Calculated properties

| Compound | Case | Theory | Remark | Highest filled level relative to the polar Pca21 phase's (aligned at the anions) [eV] | Lowest empty level relative to the polar Pca21 phase's (aligned at the anions) [eV] |
|---|---|---|---|---|---|
| tetragonal-phase Hf0.25Zr0.75O2 with space group P42/nmc | stress-free, one quasi-random Zr24Hf8O64 cell | HSE06 on r2SCAN+rVV10 geometries | not checked against measurements | -0.21 | -0.01 |
| t-HfO2:Lu (P42/nmc) with 12.5% Lu on the cation sublattice and 3.12% charge-compensating V_O on the O sublattice | stress-free, one quasi-random Hf28Lu4O62 cell | HSE06 on r2SCAN+rVV10 geometries | not checked against measurements | -0.02 | 0.58 |
| aluminum–cerium co-doped tetragonal Hf0.5Zr0.5O2 (P42/nmc), on 6.25% and 3.12% of cation sites respectively, with 1.56% of O sites vacant as compensation | stress-free, one quasi-random Zr15Hf14Al2CeO63 cell | HSE06 on r2SCAN+rVV10 geometries | not checked against measurements; the tetragonal cell is distorted, and is tetragonal only on average | -0.11 | 0.39 |
| tetragonal (P42/nmc) ZrO2 with Lu on 6.25% of the cation sites and Ta on 6.25% of the cation sites | stress-free, one quasi-random Zr28Lu2Ta2O64 cell | HSE06 on r2SCAN+rVV10 geometries | not checked against measurements | -0.12 | 0.08 |
| monoclinic (P21/c) HfO2 with Al on 12.5% of the cation sites and compensating vacancies on 3.12% of the O sites, with the dopants clustered on neighbouring sites | stress-free, Hf28Al4O62 cell | HSE06 on r2SCAN+rVV10 geometries | not checked against measurements | 0.11 | -0.03 |
| lanthanum–cerium co-doped tetragonal HfO2 (P42/nmc), on 6.25% and 3.12% of cation sites respectively, with 1.56% of O sites vacant as compensation | stress-free, one quasi-random Hf29La2CeO63 cell | HSE06 on r2SCAN+rVV10 geometries | not checked against measurements; the tetragonal cell is distorted, and is tetragonal only on average | 0.17 | -0.43 |
| non-polar orthorhombic (Pbcn) HfO2 with Al on 6.25% of the cation sites and compensating vacancies on 1.56% of the O sites, with the dopants filling adjacent cation planes in turn, normal to the polar phase's b axis | stress-free, Hf30Al2O63 cell | HSE06 on r2SCAN+rVV10 geometries | not checked against measurements | -0.28 | -0.18 |
| Gd:HfO2 in the non-polar Pbcn phase, with Gd on 6.25% of cation sites and compensating V_O on 1.56% of O sites | stress-free, one quasi-random Hf30Gd2O63 cell | HSE06 on r2SCAN+rVV10 geometries | not checked against measurements; 4f levels left out | -0.27 | -0.20 |
| cation-anion co-doped m-ZrO2 (P21/c), La on 3.12% of cation sites, F on 1.56% of anion sites | stress-free, one quasi-random Zr31LaO63F cell | HSE06 on r2SCAN+rVV10 geometries | not checked against measurements | -0.01 | -0.28 |
| antipolar orthorhombic (Pbca) HfO2 with Sr on 6.25% of the cation sites and compensating vacancies on 3.12% of the O sites, with the dopants filling adjacent cation planes in turn, normal to the polar phase's b axis | stress-free, Hf30Sr2O62 cell | HSE06 on r2SCAN+rVV10 geometries | not checked against measurements | 0.00 | 0.62 |
| antipolar orthorhombic Pbca HfO2 with a strontium cation fraction of 9.38% and a compensating oxygen-vacancy concentration of 4.69% of O sites | stress-free, one quasi-random Hf29Sr3O61 cell | HSE06 on r2SCAN+rVV10 geometries | not checked against measurements; the polar phase is strongly distorted | -0.30 | -0.20 |
| tetragonal (P42/nmc) Hf0.5Zr0.5O2 with Al on 3.12% of the cation sites and Ta on 3.12% of the cation sites | stress-free, one quasi-random Hf15Zr15AlTaO64 cell | HSE06 on r2SCAN+rVV10 geometries | not checked against measurements | -0.18 | 0.16 |